Simulation summary

NiAs-type ScTe
functional: r2SCAN+rVV10
relative area of the {0001} form in the equilibrium morphology: 0.8 %